an isolated pair of neutral Al and Sr atoms, lowest electronic state found, classical scattering by the repulsive part of the potential, by centre-of-mass energy | scalar-relativistic r2SCAN (remark: not checked against measurements) | σ_MT(E = 100 eV) 3.95 Å² | σ_MT(E = 300 eV) 2.15 Å² | σ_MT(E = 1000 eV) 1.03 Å² | σ_MT(E = 3000 eV) 0.474 Å²
the gas-phase ion-pair formation e⁻ + Se(OH)(OMe) → Se(OH)⁻ + OCH3⁺ (rearranged) + e⁻ | PBE0-D3(BJ)//ωB97X-D3(BJ) (remark: not checked against measurements) | thermochemical threshold at 0 K 7.98 eV
[Al(H2O)6]3+ in water, octahedral coordination, spin singlet | B3LYP-D4/C-PCM with 12 explicit outer waters | average aluminum–water bond length 1.909 Å | mean H-bond count with outer waters (solute as donor) 12 | average number of solute–outer water hydrogen bonds with the solute as acceptor 1
bare (111) face of copper, reaction [C2H5O]* + Hf(MeCp)2Me(OMe) → Me* + [C2H5O]Hf(MeCp)2(OMe) (Hf(MeCp)2Me(OMe) = methoxo(methyl)bis(methylcyclopentadienyl)hafnium) at a full inhibitor layer of ethanol (bound by EtOH → C2H5O* + ½ H2; 4.7 per nm²), less one molecule per cell,, simulation cell cross-section 1.48 nm² | rev-vdW-DF2//r2SCAN+rVV10 (remark: not checked against measurements) | adsorbed-product state energy with respect to the isolated reactants -1.23 eV | overall reaction energy, separated reactants to separated products -0.59 eV
bare (0001) face of ruthenium, phenylphosphonic acid adsorbed, simulation cell cross-section 1.01 nm² | optB88-vdW//r2SCAN+rVV10 (remark: not checked against measurements) | molecular adsorption energy (negative if bound) -3.03 eV
gaseous SiHEt2, name: diethylhydridosilicon | ωB97X-D3(BJ) | stockholder (Hirshfeld) charge on Si 0.23 e | Hirshfeld charge of the lone H atom attached to the central Si atom -0.09 e | net Hirshfeld charge on each C2H5 ligand -0.07 e | Hirshfeld spin population on the Si atom 0.78 | Hirshfeld spin population on the terminal H atom bonded to the central Si 0.05 | Hirshfeld spin population on each ethyl ligand 0.09
F on O's site in amorphous In-Ga-Zn oxide (In:Ga:Zn = 3:2:1), at an O site originally bonded to Ga at 1.86 Å, Ga at 1.95 Å, In at 2.15 Å | DD-PBE0 (remark: a learned potential made the glass; not checked against measurements; one site in one model; includes a lasting rearrangement of the glass) | ΔE_rxn of O vacancy filling (½F2 reference, charge 0 → +1, E_F = E_C, negative when favored) -4.82 eV | ΔE_rxn of O vacancy filling (½F2 reference, charge +2 → +1, E_F = E_C, negative when favored) -4.87 eV
reaction of OH⁻ with Ge(OSiH3)3-SiH3 in water, breaking the Ge–Si bond (cluster model of native-oxide-covered SiGe), plus 3 explicit H2O, etchant conc. 1 M, proceeding associatively | LC-ωPBE-D3(BJ)/SMD//B3LYP-D4 (remark: this method missed its lab check; the change with temperature is unreliable; ωB97M-V's barriers for Ge and SiGe are far above those from measured etch rates) | log10 of the per-bond transition state theory rate in s⁻¹ at 80 °C in 1 M etchant -4.4
amorphous In-Ga oxide (In:Ga = 3:1), O atom (bonded to 2 In and 1 Ga at 1.82 to 2.22 Å), defect-free, quenched sample 4 | HSE06 on r2SCAN geometries (remark: such values missed their lab check; a learned potential made the glass) | electric quadrupole coupling constant C_Q of the O-17 nucleus 3.96 MHz
I atom elimination from YI3 upon gas-phase electron capture to leave the YI2⁻ anion | CCSD(T)//ωB97X-D3(BJ) (remark: not checked against measurements) | thermochemical threshold at 0 K 2.01 eV
F-terminated α-quartz SiO2(0001) (9.7 F/nm²), etch step (*O)2SiF2 + HCl(g) → (*O)SiClF2 + *OH (HCl breaking the Si-O back bond), supercell cross-section 1.44 nm² | transition-state theory on rev-vdW-DF2//r2SCAN+rVV10 (remark: r2SCAN+rVV10 missed its lab check on barriers) | common logarithm of the rate in s⁻¹ per empty site for crossing the barrier from the gas at 1 Torr and 25 °C -18.2 | common logarithm of the rate in s⁻¹ per empty site for crossing the barrier from the gas at 1 Torr and 250 °C -9.4 | common logarithm of the rate in s⁻¹ per empty site for crossing the barrier from the gas at 1 Torr and 600 °C -4.7 | log₁₀ of the surface reaction rate constant k (s⁻¹) from the adsorbed state at 25 °C -11.7 | log₁₀ of the surface reaction rate constant k (s⁻¹) from the adsorbed state at 250 °C -2.1
tantalum arsenide (TaAs) (No. 109), freestanding 1.72 nm (100) film, d = 10 ML, current parallel to [010], T = 300 K | PBEsol on rescaled r2SCAN geometries (remark: not checked against measurements) | ballistic conductance per width G/W at -0.2 eV relative to the Fermi level 4.11 G₀/nm | ballistic conductance per width G/W at -0.1 eV relative to the Fermi level 4.55 G₀/nm | ballistic conductance per width G/W at +0.1 eV relative to the Fermi level 2.89 G₀/nm | ballistic conductance per width G/W at +0.2 eV relative to the Fermi level 4.42 G₀/nm
WOBr2* → WOBr* + Br* on W(110) | rev-vdW-DF2 (remark: this method puts whole depositions too far uphill) | reaction energy at infinite separation of the adsorbed species -1.02 eV
beta-silicon nitride, Va_{Si}-O_{i} complex, charge -3, spin 1/2, about Cs symmetry, nucleus: Si with 4 N at 1.72 to 1.74 Å, 4.1 Å from the atom with the most spin, mean of 2 alike | DD-PBE0 on HSE06 geometries | spin density integrated over the atom's Voronoi cell 0.001 electrons
the aqueous equilibrium [ZrCl(OH)3(H2O)2] + Cl⁻ + H⁺ ⇌ [ZrCl2(OH)2(H2O)2] + H2O | PBE0-D3(BJ)/SMD//B3LYP-D4 with no outer waters and a literature proton hydration energy (remark: not checked against measurements, and ωB97M-V/SMD's mean absolute error on binding constants is 8.1 log units) | log K at 25 °C 9.5
gas-phase reaction CH2CHCHCCH2 → CH2CHCHCCH + H | r2SCAN-D4//PBE0-D3(BJ) | enthalpy of reaction at 298 K 333.7 kJ mol⁻¹
Cr on W's site beside O on Se's site in free-standing monolayer 2H-WSe2 | HSE06 hybrid DFT (remark: may be a broken-symmetry spin state; such sites, shapes and spins missed their lab check) | total spin magnetisation (q = 0) 0.0 μB | total spin magnetisation (q = -1) 1 μB
gas-phase reaction e + ZrHCl → ZrCl + H⁺ + 2e | B2GP-PLYP-D3(BJ)//ωB97X-D3(BJ) (remark: not checked against measurements; a ground state's spin is unsure) | thermochemical threshold at 0 K 16.65 eV
gas-phase dissociation SiH(NsBu2)⁺ → Si(NsBu2) + H⁺ | ωB97M-V//ωB97X-D3(BJ) (remark: not checked against measurements) | 0 K dissociation energy 9.14 eV
bare α-Al2O3 (0001) substrate, surface Al atom (bonded to 5 O; 1.5 Å below the adsorbate-free surface's top heavy atom) beside reacted SiMe2(NMe2)2 (split into C4H12NSi (on Al and O) and C2H6N (on Al)), coverage 0.73 × 10¹⁴ cm⁻² | r2SCAN ΔSCF on r2SCAN+rVV10 geometries (remark: its lab check passed, but had no case like this; its calibration, in a metal, may not carry over; other products may be lower) | BE(Al 2p3/2) relative to E_vac of the surface prior to adsorption (single-line experimental calibration) 78.88 eV
gas-phase dissociative ionization e⁻ + InMe2(SiH3) → InMe(SiH3) + CH3⁺ + 2 e⁻ | B2GP-PLYP-D3(BJ)//ωB97X-D3(BJ) (remark: not checked against measurements) | thermochemical threshold at 0 K 12.36 eV
gaseous ZrCl3, name: zirconium trichloride | PBE0-D3(BJ)//ωB97X-D3(BJ) (remark: not checked against measurements) | IP_ad 7.81 eV | vertical electron affinity 1.15 eV
gaseous 2-butyne, C atom (bonded to 2 C; one of 2 alike), in the isolated-molecule limit | HSE06 ΔSCF on r2SCAN+rVV10 geometries | carbon 1s ionisation energy referred to the vacuum level and calibrated against one measured line 290.18 eV | XPS chemical shift of C 1s vs. C bonded to 4 H in CH4(g) -0.66 eV
gas-phase dissociation AlHMe2 → AlMe2 + H | r2SCAN-D4//ωB97X-D3(BJ) (remark: not checked against measurements) | dissociation energy at 0 K 3.45 eV